Within LAK on r2SCAN geometries, an In atom (bonded to 5 O; 3.71 Å from the defect) at interstitial H (charge +1; as a hydroxyl; nearest metals Ga at 2.5 Å, In at 2.7 Å, Zn at 3.0 Å, In at 3.2 Å and Ga at 3.6 Å) in a-InGaZnO4 (cooling rate 270 K/ps) (remark: such values missed their lab check, which had only other elements; a learned potential made the glass) is found to have a C_Q (e²qQ/h) of ¹¹⁵In of -167 MHz.
An In atom (bonded to 6 O; 2.67 Å from the defect) at interstitial H (charge -1; as H on metal; nearest metals Zn at 1.8 Å, In at 1.9 Å, Zn at 2.5 Å, In at 2.7 Å and Ga at 3.3 Å) in amorphous indium gallium zinc oxide with an atomic ratio of In:Ga:Zn = 3:1:2 was studied in r²SCAN (remark: such values missed their lab check, which had only other elements; a learned potential made the glass; usually not the lowest form at this charge; includes a lasting rearrangement of the glass), where its C_Q (e²qQ/h) of ¹¹⁵In equals 300 MHz and its quadrupolar asymmetry parameter η_Q equals 0.27.
An In atom (bonded to 5 O; to 6 O without the defect; 2.51 Å from the defect) at interstitial H (charge -1; as a hydroxyl; nearest metals In at 2.5 Å, Zn at 2.7 Å, In at 2.8 Å, In at 2.8 Å and In at 3.1 Å) in amorphous indium gallium zinc oxide with an atomic ratio of In:Ga:Zn = 2:1:3 was studied in LAK on r2SCAN geometries (remark: such values missed their lab check, which had only other elements; a learned potential made the glass; it may ionize in a larger cell; metals trap two of the electrons, and in HSE06 such forms are almost never as stable as charge +1; includes a lasting rearrangement of the glass), where its C_Q (e²qQ/h) of ¹¹⁵In equals 356 MHz.
Within r²SCAN, an In atom (bonded to 6 O at 2.16 to 2.31 Å) in amorphous In-Ga-O with In:Ga = 2:1 (quenched structure 1, no defects) (remark: such values missed their lab check, which had only other elements; a learned potential made the glass) is found to have a C_Q (e²qQ/h) of ¹¹⁵In of -93 MHz and a quadrupolar asymmetry parameter η_Q of 0.64.